Calculated properties

HSE12 gives Sn at the Si position in Ca2Pt6Si3 (P31m, No. 157) (1 in 9) a density of electronic states g(E) within roughly 0.4 eV on either side of the Fermi level of 0.276 states/eV per atom.
r²SCAN predicts that Sn at the Ge position in MgAu6Ge (P4/mmm, No. 123) (1 in 4) has a substitution energy of -0.60 eV.
vdW-DF2 predicts that alpha-PbO2 has a calculated E_gap (HOMO-LUMO) of 0.000 eV.
HSE predicts that In at the Al position (site 2 of 4) in TiWPt2Al4 (Pmm2, No. 25) (1 in 16) has a substitution energy of 1.42 eV.
r²SCAN gives Co at the Ni position in δ-Al3Ni2 (P-3m1, No. 164) (1 in 18) a substitution energy of 0.55 eV.
GGA-PBEsol predicts that a neutral P-site vacancy in In3PAs2 (P63mc, No. 186) (36-atom cell, from the pure elements) has an E_form of 2.22 eV.
GGA-PBEsol gives Au substituting for Cu in Ti3Co2Cu3 (P-62m) (1 in 9) a substitution energy of -0.73 eV.
r²SCAN gives Cd4ZnS4Te (C2) a calculated band gap of 0.85 eV.